Relaxed structures from a DFT study of BHF2 adsorbed on Pt(111)

They can include metastable forms and reference structures, such as a clean host or a free molecule. Learned potentials proposed many of the starting structures, and made any amorphous part.

A slab (BF2HPt76), relaxed in rev-vdW-DF2 with the first 38 atoms held:
80
Lattice="12.1874 0 0 -6.0937 10.5546 0 0 0 25" pbc="T T F"
Pt 0 0 6
Pt 4.811 0.555 6
Pt 9.622 1.111 6
Pt 2.245 1.667 6
Pt 7.056 2.222 6
Pt -0.321 2.777 6
Pt 4.49 3.333 6
Pt 9.301 3.889 6
Pt 1.924 4.444 6
Pt 6.735 5 6
Pt -0.641 5.555 6
Pt 4.169 6.111 6
Pt -3.207 6.666 6
Pt 1.604 7.222 6
Pt 6.414 7.777 6
Pt -0.962 8.333 6
Pt 3.849 8.888 6
Pt -3.528 9.444 6
Pt 1.283 9.999 6
Pt 3.207 0.37 8.283
Pt 8.018 0.926 8.283
Pt 0.641 1.481 8.283
Pt 5.452 2.037 8.283
Pt 10.263 2.592 8.283
Pt 2.886 3.148 8.283
Pt 7.697 3.703 8.283
Pt 0.321 4.259 8.283
Pt 5.132 4.814 8.283
Pt -2.245 5.37 8.283
Pt 2.566 5.925 8.283
Pt 7.377 6.481 8.283
Pt 0 7.036 8.283
Pt 4.811 7.592 8.283
Pt -2.566 8.147 8.283
Pt 2.245 8.703 8.283
Pt -5.132 9.258 8.283
Pt -0.321 9.814 8.283
Pt 4.49 10.369 8.283
Pt 1.616 0.176 10.54
Pt 11.228 1.294 10.536
Pt 8.659 2.407 10.539
Pt 1.293 2.952 10.538
Pt 6.098 3.514 10.541
Pt -1.275 4.081 10.539
Pt 3.533 4.617 10.537
Pt 8.35 5.19 10.537
Pt 0.965 5.737 10.541
Pt 5.778 6.294 10.537
Pt 3.202 7.404 10.536
Pt -4.157 7.965 10.539
Pt 5.454 9.071 10.537
Pt 2.876 10.182 10.537
Pt 6.404 0.736 10.568
Pt 3.864 1.827 10.56
Pt -1.588 6.874 10.565
Pt 0.628 8.516 10.569
Pt -1.897 9.627 10.596
Pt 0.009 0.008 12.828
Pt 9.638 1.117 12.829
Pt 2.249 1.677 12.832
Pt 7.077 2.23 12.833
Pt -0.313 2.783 12.828
Pt 4.498 3.348 12.829
Pt 9.314 3.894 12.831
Pt 1.933 4.45 12.83
Pt 6.745 5.004 12.828
Pt -0.632 5.554 12.84
Pt 4.184 6.116 12.825
Pt -3.2 6.664 12.828
Pt 1.624 7.224 12.827
Pt 6.425 7.784 12.826
Pt 3.864 8.892 12.827
Pt -3.523 9.448 12.829
Pt 1.309 10.006 12.832
Pt 4.82 0.572 12.974
Pt -0.951 8.326 13.028
H 4.816 0.711 14.528
B -0.924 8.245 15.047
F 0.207 8.365 15.738
F -2.042 8.087 15.752

A slab (BF2HPt76), relaxed in rev-vdW-DF2 with the first 38 atoms held:
80
Lattice="12.1874 0 0 -6.0937 10.5546 0 0 0 25" pbc="T T F"
Pt 0 0 6
Pt 4.811 0.555 6
Pt 9.622 1.111 6
Pt 2.245 1.667 6
Pt 7.056 2.222 6
Pt -0.321 2.777 6
Pt 4.49 3.333 6
Pt 9.301 3.889 6
Pt 1.924 4.444 6
Pt 6.735 5 6
Pt -0.641 5.555 6
Pt 4.169 6.111 6
Pt -3.207 6.666 6
Pt 1.604 7.222 6
Pt 6.414 7.777 6
Pt -0.962 8.333 6
Pt 3.849 8.888 6
Pt -3.528 9.444 6
Pt 1.283 9.999 6
Pt 3.207 0.37 8.283
Pt 8.018 0.926 8.283
Pt 0.641 1.481 8.283
Pt 5.452 2.037 8.283
Pt 10.263 2.592 8.283
Pt 2.886 3.148 8.283
Pt 7.697 3.703 8.283
Pt 0.321 4.259 8.283
Pt 5.132 4.814 8.283
Pt -2.245 5.37 8.283
Pt 2.566 5.925 8.283
Pt 7.377 6.481 8.283
Pt 0 7.036 8.283
Pt 4.811 7.592 8.283
Pt -2.566 8.147 8.283
Pt 2.245 8.703 8.283
Pt -5.132 9.258 8.283
Pt -0.321 9.814 8.283
Pt 4.49 10.369 8.283
Pt 1.615 0.174 10.536
Pt 6.418 0.737 10.541
Pt 11.232 1.301 10.537
Pt 3.856 1.836 10.539
Pt 8.669 2.413 10.539
Pt 1.288 2.959 10.54
Pt 6.098 3.516 10.537
Pt 3.523 4.625 10.538
Pt 8.352 5.187 10.54
Pt 5.774 6.291 10.537
Pt 3.198 7.404 10.537
Pt -4.156 7.952 10.54
Pt 5.455 9.069 10.535
Pt 2.885 10.183 10.537
Pt -1.271 4.095 10.56
Pt 0.951 5.739 10.567
Pt -1.576 6.854 10.597
Pt 0.629 8.512 10.57
Pt -1.905 9.603 10.565
Pt 0.008 0.003 12.827
Pt 4.82 0.566 12.84
Pt 9.635 1.115 12.83
Pt 2.256 1.671 12.829
Pt 7.065 2.226 12.83
Pt -0.311 2.771 12.829
Pt 4.505 3.336 12.826
Pt 9.307 3.885 12.833
Pt 1.945 4.446 12.832
Pt 6.746 5.004 12.828
Pt 4.187 6.113 12.828
Pt -3.2 6.668 12.831
Pt 1.631 7.227 12.832
Pt 6.425 7.783 12.826
Pt 3.864 8.893 12.828
Pt -3.524 9.453 12.826
Pt 1.304 10.007 12.829
Pt -0.629 5.548 12.973
Pt -0.954 8.348 13.027
H -0.599 5.421 14.528
B -0.948 8.45 15.044
F -2.079 8.45 15.746
F 0.188 8.501 15.739

A slab (BF2HPt76), relaxed in rev-vdW-DF2 with the first 38 atoms held:
80
Lattice="12.1874 0 0 -6.0937 10.5546 0 0 0 25" pbc="T T F"
Pt 0 0 6
Pt 4.811 0.555 6
Pt 9.622 1.111 6
Pt 2.245 1.667 6
Pt 7.056 2.222 6
Pt -0.321 2.777 6
Pt 4.49 3.333 6
Pt 9.301 3.889 6
Pt 1.924 4.444 6
Pt 6.735 5 6
Pt -0.641 5.555 6
Pt 4.169 6.111 6
Pt -3.207 6.666 6
Pt 1.604 7.222 6
Pt 6.414 7.777 6
Pt -0.962 8.333 6
Pt 3.849 8.888 6
Pt -3.528 9.444 6
Pt 1.283 9.999 6
Pt 3.207 0.37 8.283
Pt 8.018 0.926 8.283
Pt 0.641 1.481 8.283
Pt 5.452 2.037 8.283
Pt 10.263 2.592 8.283
Pt 2.886 3.148 8.283
Pt 7.697 3.703 8.283
Pt 0.321 4.259 8.283
Pt 5.132 4.814 8.283
Pt -2.245 5.37 8.283
Pt 2.566 5.925 8.283
Pt 7.377 6.481 8.283
Pt 0 7.036 8.283
Pt 4.811 7.592 8.283
Pt -2.566 8.147 8.283
Pt 2.245 8.703 8.283
Pt -5.132 9.258 8.283
Pt -0.321 9.814 8.283
Pt 4.49 10.369 8.283
Pt 1.594 0.185 10.537
Pt 6.427 0.733 10.54
Pt 3.852 1.852 10.536
Pt 1.282 2.964 10.539
Pt 6.104 3.509 10.538
Pt -1.278 4.072 10.541
Pt 3.536 4.639 10.539
Pt 8.344 5.175 10.537
Pt 0.973 5.747 10.537
Pt 5.776 6.294 10.541
Pt -1.599 6.851 10.537
Pt -4.174 7.962 10.536
Pt 0.654 8.522 10.539
Pt -1.923 9.628 10.537
Pt 11.215 1.293 10.568
Pt 8.675 2.384 10.56
Pt 3.223 7.432 10.565
Pt 5.439 9.074 10.569
Pt 2.914 10.184 10.596
Pt 0.027 0.011 12.832
Pt 4.82 0.568 12.828
Pt 2.262 1.677 12.829
Pt 7.06 2.236 12.832
Pt -0.3 2.79 12.833
Pt 4.499 3.342 12.829
Pt 9.309 3.909 12.829
Pt 1.938 4.454 12.831
Pt 6.744 5.009 12.83
Pt -0.632 5.564 12.828
Pt 4.179 6.113 12.84
Pt -3.192 6.676 12.825
Pt 1.611 7.223 12.828
Pt 6.435 7.784 12.828
Pt -0.952 8.343 12.826
Pt -3.512 9.452 12.827
Pt 1.289 10.007 12.829
Pt 9.63 1.132 12.972
Pt 3.861 8.886 13.028
H 9.627 1.272 14.526
B 3.886 8.815 15.047
F 5.013 8.97 15.739
F 2.772 8.628 15.752

A slab (BF2HPt76), relaxed in rev-vdW-DF2 with the first 38 atoms held:
80
Lattice="12.1874 0 0 -6.0937 10.5546 0 0 0 25" pbc="T T F"
Pt 0 0 6
Pt 4.811 0.555 6
Pt 9.622 1.111 6
Pt 2.245 1.667 6
Pt 7.056 2.222 6
Pt -0.321 2.777 6
Pt 4.49 3.333 6
Pt 9.301 3.889 6
Pt 1.924 4.444 6
Pt 6.735 5 6
Pt -0.641 5.555 6
Pt 4.169 6.111 6
Pt -3.207 6.666 6
Pt 1.604 7.222 6
Pt 6.414 7.777 6
Pt -0.962 8.333 6
Pt 3.849 8.888 6
Pt -3.528 9.444 6
Pt 1.283 9.999 6
Pt 3.207 0.37 8.283
Pt 8.018 0.926 8.283
Pt 0.641 1.481 8.283
Pt 5.452 2.037 8.283
Pt 10.263 2.592 8.283
Pt 2.886 3.148 8.283
Pt 7.697 3.703 8.283
Pt 0.321 4.259 8.283
Pt 5.132 4.814 8.283
Pt -2.245 5.37 8.283
Pt 2.566 5.925 8.283
Pt 7.377 6.481 8.283
Pt 0 7.036 8.283
Pt 4.811 7.592 8.283
Pt -2.566 8.147 8.283
Pt 2.245 8.703 8.283
Pt -5.132 9.258 8.283
Pt -0.321 9.814 8.283
Pt 4.49 10.369 8.283
Pt 1.611 0.187 10.537
Pt 11.219 1.295 10.537
Pt 1.287 2.958 10.541
Pt -1.288 4.068 10.538
Pt 8.335 5.178 10.54
Pt 0.974 5.728 10.538
Pt 5.778 6.282 10.539
Pt -1.598 6.849 10.537
Pt 3.214 7.393 10.536
Pt -4.164 7.961 10.538
Pt 0.649 8.517 10.539
Pt 5.455 9.068 10.537
Pt -1.913 9.636 10.537
Pt 2.887 10.181 10.54
Pt 6.423 0.753 10.566
Pt 3.863 1.863 10.568
Pt 8.639 2.406 10.56
Pt 6.088 3.498 10.598
Pt 3.549 4.604 10.566
Pt 0.008 -0.001 12.825
Pt 4.815 0.541 12.832
Pt 9.64 1.109 12.828
Pt 2.25 1.66 12.827
Pt -0.309 2.78 12.831
Pt 9.319 3.893 12.831
Pt 1.928 4.449 12.839
Pt 6.746 5.009 12.83
Pt -0.633 5.558 12.828
Pt 4.174 6.121 12.827
Pt -3.197 6.668 12.83
Pt 1.612 7.219 12.829
Pt 6.423 7.78 12.827
Pt -0.955 8.328 12.831
Pt 3.856 8.891 12.827
Pt -3.522 9.443 12.828
Pt 1.288 9.989 12.832
Pt 7.074 2.218 12.972
Pt 4.489 3.339 13.028
H 7.2 2.163 14.527
B 4.414 3.364 15.046
F 3.972 2.318 15.742
F 4.82 4.421 15.746

A slab (BF2HPt76), relaxed in rev-vdW-DF2 with the first 38 atoms held:
80
Lattice="12.1874 0 0 -6.0937 10.5546 0 0 0 25" pbc="T T F"
Pt 0 0 6
Pt 4.811 0.555 6
Pt 9.622 1.111 6
Pt 2.245 1.667 6
Pt 7.056 2.222 6
Pt -0.321 2.777 6
Pt 4.49 3.333 6
Pt 9.301 3.889 6
Pt 1.924 4.444 6
Pt 6.735 5 6
Pt -0.641 5.555 6
Pt 4.169 6.111 6
Pt -3.207 6.666 6
Pt 1.604 7.222 6
Pt 6.414 7.777 6
Pt -0.962 8.333 6
Pt 3.849 8.888 6
Pt -3.528 9.444 6
Pt 1.283 9.999 6
Pt 3.207 0.37 8.283
Pt 8.018 0.926 8.283
Pt 0.641 1.481 8.283
Pt 5.452 2.037 8.283
Pt 10.263 2.592 8.283
Pt 2.886 3.148 8.283
Pt 7.697 3.703 8.283
Pt 0.321 4.259 8.283
Pt 5.132 4.814 8.283
Pt -2.245 5.37 8.283
Pt 2.566 5.925 8.283
Pt 7.377 6.481 8.283
Pt 0 7.036 8.283
Pt 4.811 7.592 8.283
Pt -2.566 8.147 8.283
Pt 2.245 8.703 8.283
Pt -5.132 9.258 8.283
Pt -0.321 9.814 8.283
Pt 4.49 10.369 8.283
Pt 1.616 0.194 10.54
Pt 6.418 0.749 10.539
Pt 11.226 1.294 10.538
Pt 8.653 2.409 10.539
Pt 1.288 2.962 10.541
Pt -1.29 4.073 10.537
Pt 0.968 5.732 10.536
Pt -1.608 6.849 10.537
Pt 3.218 7.393 10.536
Pt -4.167 7.964 10.542
Pt 0.645 8.514 10.536
Pt 5.46 9.067 10.537
Pt -1.919 9.637 10.537
Pt 2.89 10.18 10.538
Pt 3.867 1.875 10.564
Pt 6.084 3.534 10.596
Pt 3.545 4.615 10.57
Pt 8.32 5.179 10.561
Pt 5.784 6.282 10.568
Pt 0.007 0.013 12.827
Pt 4.816 0.555 12.828
Pt 9.631 1.12 12.827
Pt 2.252 1.674 12.838
Pt 7.068 2.224 12.83
Pt -0.31 2.787 12.828
Pt 9.318 3.895 12.832
Pt 1.924 4.461 12.828
Pt -0.637 5.567 12.828
Pt 4.166 6.135 12.834
Pt -3.192 6.68 12.829
Pt 1.608 7.234 12.827
Pt 6.418 7.797 12.834
Pt -0.953 8.34 12.828
Pt 3.855 8.902 12.829
Pt -3.522 9.453 12.832
Pt 1.289 10.006 12.828
Pt 4.49 3.335 13.027
Pt 6.749 5.016 12.97
H 6.86 5.105 14.525
B 4.426 3.299 15.046
F 5.085 2.381 15.749
F 3.736 4.203 15.739

A slab (BF2HPt76), relaxed in rev-vdW-DF2 with the first 38 atoms held:
80
Lattice="12.1874 0 0 -6.0937 10.5546 0 0 0 25" pbc="T T F"
Pt 0 0 6
Pt 4.811 0.555 6
Pt 9.622 1.111 6
Pt 2.245 1.667 6
Pt 7.056 2.222 6
Pt -0.321 2.777 6
Pt 4.49 3.333 6
Pt 9.301 3.889 6
Pt 1.924 4.444 6
Pt 6.735 5 6
Pt -0.641 5.555 6
Pt 4.169 6.111 6
Pt -3.207 6.666 6
Pt 1.604 7.222 6
Pt 6.414 7.777 6
Pt -0.962 8.333 6
Pt 3.849 8.888 6
Pt -3.528 9.444 6
Pt 1.283 9.999 6
Pt 3.207 0.37 8.283
Pt 8.018 0.926 8.283
Pt 0.641 1.481 8.283
Pt 5.452 2.037 8.283
Pt 10.263 2.592 8.283
Pt 2.886 3.148 8.283
Pt 7.697 3.703 8.283
Pt 0.321 4.259 8.283
Pt 5.132 4.814 8.283
Pt -2.245 5.37 8.283
Pt 2.566 5.925 8.283
Pt 7.377 6.481 8.283
Pt 0 7.036 8.283
Pt 4.811 7.592 8.283
Pt -2.566 8.147 8.283
Pt 2.245 8.703 8.283
Pt -5.132 9.258 8.283
Pt -0.321 9.814 8.283
Pt 4.49 10.369 8.283
Pt 1.607 0.183 10.543
Pt 6.418 0.739 10.543
Pt 11.228 1.294 10.544
Pt 3.852 1.849 10.543
Pt 8.663 2.405 10.544
Pt 1.286 2.959 10.542
Pt 6.098 3.516 10.543
Pt -1.28 4.07 10.542
Pt 3.531 4.627 10.542
Pt 8.343 5.183 10.543
Pt 0.965 5.737 10.54
Pt 5.778 6.294 10.543
Pt -1.6 6.849 10.543
Pt 3.212 7.405 10.541
Pt -4.165 7.96 10.544
Pt 0.644 8.517 10.543
Pt 5.456 9.072 10.543
Pt -1.921 9.627 10.543
Pt 2.89 10.183 10.543
Pt 0.009 0.009 12.838
Pt 4.821 0.564 12.837
Pt 9.632 1.119 12.838
Pt 2.254 1.675 12.837
Pt 7.066 2.23 12.838
Pt -0.311 2.787 12.838
Pt 4.5 3.342 12.835
Pt 9.311 3.897 12.838
Pt 1.934 4.452 12.833
Pt 6.746 5.008 12.835
Pt -0.632 5.563 12.835
Pt 4.18 6.119 12.834
Pt -3.198 6.674 12.838
Pt 1.612 7.231 12.829
Pt 6.424 7.786 12.835
Pt -0.953 8.34 12.838
Pt 3.858 8.896 12.836
Pt -3.518 9.452 12.837
Pt 1.293 10.008 12.837
F 2.372 6.299 15.981
B 2.802 6.515 17.217
F 4.068 6.247 17.488
H 2.064 6.938 18.056
